r2SCAN+rVV10 gives Ca3Al2GaSi2TaO14 (C2) (remark: doubtful: it includes the strain energy of another functional's geometry) a mixing enthalpy with respect to P321 Ca3Ga3Si2TaO14 and P321 Ca3Al3Si2TaO14 of 0.393 meV atom⁻¹.